CuZnPtO4 in Imma, No. 74 by r2SCAN+U → largest on-site spin moment (sphere-integrated) 0.69 μB, energy of the most stable non-altermagnetic spin configuration with respect to the most stable altermagnetic one -12 meV per magnetic atom
UV2Al20 in Fd-3m, No. 227 by DFT-r2SCAN → largest on-site spin moment (sphere-integrated) 2.24 μB
Rb3W2Cl9 in P6_3/mmc, No. 194 by r2SCAN+U+rVV10 → largest on-site spin moment (sphere-integrated) 1.76 μB, energy of the most stable non-altermagnetic spin configuration with respect to the most stable altermagnetic one -3.4 meV per magnetic atom
Rb3Sr2UTe6 in C2/m, No. 12 by r2SCAN+rVV10 → largest on-site spin moment (sphere-integrated) 1.70 μB
CeNpS3 in Pnma by DFT-r2SCAN → largest on-site spin moment (sphere-integrated) 3.61 μB, energy of the most stable non-altermagnetic spin configuration with respect to the most stable altermagnetic one -11 meV per magnetic atom
Ba3PdTe2O9 in P-3m1, No. 164 by DFT-r2SCAN → largest on-site spin moment (sphere-integrated) 0.96 μB
Ti5IrPt4 in P4/mmm, No. 123 by DFT-r2SCAN → largest on-site spin moment (sphere-integrated) 0.62 μB
Li4Cr3Ti2V3O16 in P1 by r2SCAN+U → largest on-site spin moment (sphere-integrated) 2.38 μB